RbVF4·2H2O [C2/c] | r2SCAN+U | fully spin-polarised energy range at the top of the valence band: 3.12 eV | opposite-spin CBM relative to the overall CBM: 1.25 eV
HfFeCo$_{2}$ [R-3m] | r2SCAN meta-GGA | per-atom electron population of the occupied Hf(5d) states: 3.2 | DOS-weighted average of E − E$_{F}$ over occupied Hf 5d states: -2.79 eV | per-atom electron population of the occupied Fe(3d) states: 6.7 | DOS-weighted average of E − E$_{F}$ over occupied Fe 3d states: -3.08 eV | per-atom electron population of the occupied Co(3d) states: 7.8 | DOS-weighted average of E − E$_{F}$ over occupied Co 3d states: -2.61 eV
PdPt$_{3}$Cu$_{2}$ [P-3m1] | r2SCAN+SOC | magnetocrystalline anisotropy K: -0.61 MJ/m³ | magnetic anisotropy energy (MAE): -0.32 meV per magnetic atom | spin magnetisation: 0.08 T
MnRuSi$_{2}$ [P4/mmm] | r2SCAN meta-GGA | total magnetic moment per atom: 0.14 Bohr magnetons per atom